At the HSE06+D3 level, orthorhombic AsF2N (Cmc21, no. 36) shows a calculated bandgap energy of 4.98 eV.

At the r²SCAN level, trigonal NiTi (P31m, no. 157) shows a unit-cell edge length a of 7.219 Å, a unit cell dimension c of 5.321 Å, a density of 6.631 g/cm^3, an average nearest-neighbor distance ⟨d_NN⟩ of 2.463 Å and a Ti–neighbour distance averaged over the 7 closest atoms of 2.584 Å. Experiment gives NiTi (phase not stated) a density of 6.45 g/cm³ (55-Nitinol, near-equiatomic).

At the BEEF-vdW level, tetragonal Br2Cs2I4Th (I4/mmm, no. 139) shows a mean atomic volume of 50.6 A^3/atom.

According to PBEsol, a neutral Pt-on-Ni antisite (next to 5 Ni, 5 Pd and 1 Pt) in PtPdNi3 (C2/m) (30-atom cell) has a density of states N(E) averaged over approximately E_F ± 0.4 eV of 1.464 states/eV per atom, a spin polarisation near the Fermi level of -48.79 %, a total spin moment per cell of 16.02 μB and a largest atomic spin magnetic moment of 0.806 μB.